- freestanding Hf0.5Zr0.5O2 membrane with (011) faces and 8 cation layers, derived from the monoclinic P21/c polymorph, hafnium and zirconium occupying alternate planes, 4 H2O added to each face of the 38 Å² cell: r2SCAN+rVV10 (remark: not checked against measurements; some molecules are loosely bound and turn easily; sensitive to the arrangement of H) cation layer 7 effective coordination number (layers numbered from the higher-vacuum-level side) 6.7, cation layer 8 effective coordination number (layers numbered from the higher-vacuum-level side) 6.7
- a free-standing (001) film of 8 cation layers cut from polar orthorhombic (Pca21) HfO2, polar axis c, in-plane lattice relaxed, with areas as cut, bare, faces named by its polarization as cut: r2SCAN+rVV10 (remark: not checked against measurements; the film left that phase as it relaxed, and what it became depends on the search) effective coordination number in cation layer 7, counted from the positively polarized surface 6.3, effective coordination number in cation layer 8, counted from the positively polarized surface 4.9
- slab model of the orthorhombic Pca21 ZrO2 (011) surface (free-standing, 8 cation layers), polar c axis, 1 O replaced by N on the positive surface and as many H⁺ adsorbed on the negative surface per 38 Å² cell: r2SCAN+rVV10 (remark: not checked against measurements) effective coordination number in cation layer 7, counted from the positively polarized surface 6.8, effective coordination number in cation layer 8, counted from the positively polarized surface 5.3
- a free-standing (10-10) film of 12 cation layers cut from α (corundum, R-3c) Al2O3, indexed on a 4.8 × 4.8 × 13.0 Å cell, with 2 × (O replaced by 2 F) on each face per 62 Å² cell: r2SCAN+rVV10 (remark: not checked against measurements) cation layer 7 effective coordination number (layers numbered from the higher-vacuum-level side) 5.8, cation layer 8 effective coordination number (layers numbered from the higher-vacuum-level side) 5.8, cation layer 9 effective coordination number (layers numbered from the higher-vacuum-level side) 5.8, cation layer 10 effective coordination number (layers numbered from the higher-vacuum-level side) 5.6, cation layer 11 effective coordination number (layers numbered from the higher-vacuum-level side) 5.4, cation layer 12 effective coordination number (layers numbered from the higher-vacuum-level side) 4.6